SnHg₄SeTe₄ (R3m, #160)
functional: rev-vdW-DF2
ρ: 8.957 g/cc
average distance from each atom to its closest neighbor: 3.014 Å
unit-cell parameter a: 4.293 Å
c: 52.64 Å
average distance from the Hg site to its 6 nearest neighbors: 3.041 Å

Ga4NAs2Sb (Pmm2)
functional: PBEsol
ρ: 5.729 g/cc
average distance from each atom to its closest neighbor: 2.232 Å
unit-cell parameter a: 3.854 Å
lattice parameter b: 7.873 Å
c: 5.392 Å
average distance from the N site to its 4 nearest neighbors: 2.061 Å

Sn₂ZnS₂Se (P3m1, #156)
functional: PBE
ρ: 3.893 g/cc
average distance from each atom to its closest neighbor: 2.559 Å
unit-cell parameter a: 3.879 Å
c: 14.60 Å
average distance from the Sn site to its 4 nearest neighbors: 2.995 Å

cubic perovskite KBiO₃
functional: PBEsol
ρ: 6.544 g/cc
average distance from each atom to its closest neighbor: 2.285 Å
unit-cell parameter a: 4.220 Å
average distance from the K site to its 12 nearest neighbors: 2.984 Å
measured: a = 4.229 Å (cubic perovskite, high-pressure synthesised)

TaNbN2 (P-6)
functional: PBE
ρ: 11.46 g/cc
average distance from each atom to its closest neighbor: 2.230 Å
unit-cell parameter a: 5.120 Å
c: 5.782 Å

CdAlTlTe₄ (I-4, #82)
functional: r²SCAN
ρ: 5.816 g/cc
average distance from each atom to its closest neighbor: 2.705 Å
unit-cell parameter a: 6.224 Å
c: 12.59 Å
average distance from the Tl site to its 4 nearest neighbors: 2.898 Å

AgAuS (Fddd, #70)
functional: PBEsol
ρ: 9.256 g/cc
average distance from each atom to its closest neighbor: 2.412 Å
unit-cell parameter a: 9.549 Å
lattice parameter b: 9.988 Å
c: 10.14 Å
average distance from the S site to its 6 nearest neighbors: 2.542 Å
measured: AgAuS (petrovskaite): density = 9.44 g/cm³ (X-ray density)

CrB-type YSi
functional: PBEsol
ρ: 4.612 g/cc
average distance from each atom to its closest neighbor: 2.703 Å
unit-cell parameter a: 4.235 Å
lattice parameter b: 10.46 Å
c: 3.804 Å
average distance from the Y site to its 15 nearest neighbors: 3.339 Å
measured: density = 4.53 g/cm³ (X-ray), a = 4.25, c = 3.83 Å (on the paper's own axes)

NaAgS (Pnma, #62), at 4 GPa
functional: PBE
ρ: 4.930 g/cc
average distance from each atom to its closest neighbor: 2.643 Å
minimum distance from Na to its nearest neighbors: 2.802 Å
maximum distance from Na to its first-shell neighbors: 3.153 Å
relative volume change: -24.74 %

K₂YTe₂F (Cmmm, #65)
functional: PBEsol
ρ: 4.013 g/cc
average distance from each atom to its closest neighbor: 2.808 Å
unit-cell parameter a: 8.630 Å
lattice parameter b: 9.012 Å
c: 4.696 Å
average distance from the K site to its 8 nearest neighbors: 3.333 Å

Cd₂TeSe (P4mm, #99)
functional: rev-vdW-DF2
ρ: 6.963 g/cc
average distance from each atom to its closest neighbor: 2.932 Å
unit-cell parameter a: 4.165 Å
c: 5.929 Å
average distance from the Cd site to its 3 nearest neighbors: 2.941 Å

Nb₂GeO₆ (P-3m1, #164)
functional: PBEsol
ρ: 6.156 g/cc
average distance from each atom to its closest neighbor: 2.043 Å
unit-cell parameter a: 3.573 Å
c: 8.647 Å
average distance from the Ge site to its 8 nearest neighbors: 2.340 Å

LaSi₆ (P4/nbm, #125)
functional: PBEsol
ρ: 4.140 g/cc
average distance from each atom to its closest neighbor: 2.569 Å
unit-cell parameter a: 5.655 Å
c: 7.712 Å
mean distance between the Si site and its first-shell neighbors: 2.546 Å

B2 LaMg (Pm-3m)
functional: PBEsol
ρ: 4.541 g/cc
average distance from each atom to its closest neighbor: 3.384 Å
unit-cell parameter a: 3.908 Å
average distance from the Mg site to its 8 nearest neighbors: 3.384 Å
measured: a = 3.96 Å (CsCl type, 298 K)

cubic GeTe (Fm-3m, #225)
functional: r²SCAN
ρ: 6.242 g/cc
average distance from each atom to its closest neighbor: 2.986 Å
unit-cell parameter a: 5.973 Å
average distance from the Te site to its 6 nearest neighbors: 2.986 Å
measured: density = 6.14 g/cm³ (halite), a = 6 Å (cubic rock-salt)

Au₃In₂Sb (C2/m, #12)
functional: PBEsol
ρ: 12.40 g/cc
average distance from each atom to its closest neighbor: 2.843 Å
unit-cell parameter a: 8.662 Å
lattice parameter b: 5.236 Å
c: 5.767 Å
conventional unit cell angle β: 105.3 °

Sr₂Pb₂As₃Cl₃ (Cm, #8)
functional: PBE
ρ: 5.221 g/cc
average distance from each atom to its closest neighbor: 2.898 Å
unit-cell parameter a: 15.76 Å
lattice parameter b: 4.404 Å
c: 9.299 Å
conventional unit cell angle β: 114.9 °

ScN (P6₃/mmc, #194), started as NiAs type
functional: PBE
ρ: 4.131 g/cc
average distance from each atom to its closest neighbor: 2.282 Å
unit-cell parameter a: 3.150 Å
c: 5.517 Å
minimum pair distance r_min around Sc sites: 2.282 Å
measured: ScN (phase not stated): density = 4.21 g/cm³ (theoretical density, cubic)

CoInCu (P3m1, #156)
functional: PBE
ρ: 8.545 g/cc
average distance from each atom to its closest neighbor: 2.585 Å
unit-cell parameter a: 2.908 Å
c: 12.59 Å
average distance from the In site to its 12 nearest neighbors: 2.843 Å

Pb₂HfRuO₆ (Fm-3m, #225), +2.25% uniaxial strain along [110]
functional: PBEsol
ρ: 10.08 g/cc
average distance from each atom to its closest neighbor: 2.139 Å
minimum distance from Ru to its nearest neighbors: 1.958 Å
maximum distance from Ru to its first-shell neighbors: 1.973 Å
average Poisson strain: -0.717 %

InGa₅As₆ (Cm, #8)
functional: PBEsol
ρ: 5.359 g/cc
average distance from each atom to its closest neighbor: 2.461 Å
unit-cell parameter a: 15.06 Å
lattice parameter b: 4.040 Å
c: 9.664 Å
conventional unit cell angle β: 105.8 °

Ga₂AlP₃ (P3m1, #156)
functional: PBEsol
ρ: 3.554 g/cc
average distance from each atom to its closest neighbor: 2.356 Å
unit-cell parameter a: 3.852 Å
c: 9.431 Å
average distance from the P site to its 4 nearest neighbors: 2.358 Å

LaAgSeTe (R3m, #160), at 1 GPa
functional: PBE+D3(BJ)
remark: doubtful: the cells may differ in a second way, such as a distortion that only some of them made, so their differences needn't come from the stated change
ρ: 6.880 g/cc
average distance from each atom to its closest neighbor: 2.818 Å
minimum distance from Ag to its nearest neighbors: 2.766 Å
maximum distance from Ag to its first-shell neighbors: 2.766 Å
relative volume change: -0.509 %

TlIn (Imma, #74)
functional: PBE
ρ: 9.168 g/cc
average distance from each atom to its closest neighbor: 3.442 Å
unit-cell parameter a: 6.905 Å
lattice parameter b: 9.717 Å
c: 6.893 Å